WO3 (Pm-3m) (+0.5% biaxial strain in the (001) plane) was studied in DFT (PBE), where its energy relative to the unstrained cell equals 1.050 meV/atom and its mean in-plane stress, positive in tension equals 3.156 GPa.